- Bi₂TiO₅ (Pnma): r²SCAN + SOC valence spin splitting 0.00 meV, valence spin splitting coefficient α 0.00 eV Å, conduction spin splitting 0.00 meV, conduction spin splitting coefficient α 0.00 eV Å